{"compound": "AlN3Sc2", "space_group": "No. 139", "system": "+0.75% strain applied along the [001] axis", "method": "r²SCAN", "wavenumber of the lowest-lying optical phonon at the Brillouin zone centre (negative if imaginary) [cm-1]": 49.24}
{"compound": "AgCl5Cs2FTl", "space_group": "No. 107", "method": "r²SCAN", "remark": "doubtful: the cell and its end members may not have kept one structure", "energy relative to the composition-weighted average of Cs2AgTlF6 and Cs2AgTlCl6 in their Fm-3m forms [meV/atom]": 17.67}